ωB97X-D3(BJ) predicts that the reactant complex of the gas-phase protolysis Pt(MeCp)(CH3)Cl2 + HCl → Pt(MeCp)Cl3 + CH4 (multiplicity = 1) has a H-C bond distance (bond that forms during the reaction) of 3.23 Å and a Mayer bond index of the H-C bond that the reaction creates of 0.00.